Simulation summary

| Compound | Space group | Method | Remark | Excess enthalpy over a mechanical mixture of P3m1 In2Al2NP3 and P3m1 Ga2Al2NP3 [meV/atom] |
|---|---|---|---|---|
| InGa3Al4N2P6 | No. 8 | GFN1-xTB (tight binding) | doubtful: it includes the strain energy of another functional's geometry | -1.731 |